Simulation summary

r²SCAN predicts that Sr₅Ga₂ (001) [C2/c, No. 15] (8.1 Å thick film) has a density of states within about 0.2 eV of the Fermi level of 1.090 states/eV per atom.

GAM predicts that Pb6Te3SeS2 [Pmmm] has a volume of 34.4 Å³/atom.

PBEsol gives a N dopant on a B site in Mg₂Rh₅B₄ [Fmmm, No. 69] (N doping level: 25%) a density of states within about 0.4 eV of the Fermi level of 0.349 states/eV per atom.

PBEsol predicts that a neutral Zn vacancy in Mg₃Y₃IrZn₂ [P31m, No. 157] (27-atom simulation cell) has a density of states within about 0.4 eV of the Fermi level of 0.912 states/eV per atom.

r2SCAN+D3(BJ) gives the (010) surface of Ti3VC2N2 [C2/m] (6.0 Å film) a work function of 3.71 eV.

HSE06 predicts that the (110) surface of FrAt [Pm-3m] (16.5 Å film) has an electron affinity of 2.04 eV.

MS0 predicts that Tl2AlGaSe4 [I-42m] has a hole mass (harmonic mean over directions) of 0.606 m_e.

HSE12s predicts that a Ga dopant on a Si site in YRe₄Si₂ [P4₂/mnm, No. 136] (1 in every 8 substituted) has a density of states within about 0.4 eV of the Fermi level of 0.353 states/eV per atom.

HISS predicts that Sc₃Mo₄ (100) [I4/mmm, No. 139] (4.8 Å thick film) (remark: doubtful: it includes the strain energy of another functional's geometry) has a surface energy of 2.29 J/m2.

MS-B86bl gives Co₃Cu (110) [P4/mmm, No. 123] (8.7 Å thick film) a work function of 4.31 eV.

HSEsol gives a Ni dopant on an Ag site in RbAgHgSe₂ [C2/m, No. 12] (1 in every 6 substituted) a calculated gap between filled and empty levels of 0.826 eV, a net spin moment of the cell of 1 μB and a largest spin moment on one atom of 0.923 μB.

PET-OMat-S (machine-learned potential) gives FePtPdNi (100) [I-4m2, No. 119] (5.7 Å thick film) a surface energy of 1.96 J/m2.

r²SCAN gives K substituting for Sr in Sr2Pt3Sn [R-3m] (1 in 8) a density of states within about 0.4 eV of the Fermi level of 0.406 states/eV per atom.

HSE06 predicts that Zr₂TiGa₂ (100) [P4/mbm, No. 127] (10.5 Å thick film) (remark: doubtful: it includes the strain energy of another functional's geometry) has a surface energy of 2.20 J/m2.

PBEsol predicts that the (110) surface of NaAuC2 [P4/mmm] (7.9 Å film) has an electron affinity of 4.02 eV.

HSE06 gives the (100) surface of CoAu2Zn5 [I4/mmm] (9.8 Å film) (remark: doubtful) a work function of 4.45 eV.